Calculated properties

garnet-type Ca<sub>3</sub>Fe<sub>2</sub>Ge<sub>3</sub>O<sub>12</sub> / r2SCAN+U / elastic constant C<sub>11</sub>: 248 GPa / elastic constant C<sub>12</sub>: 87.3 GPa / elastic constant C<sub>44</sub>: 73.6 GPa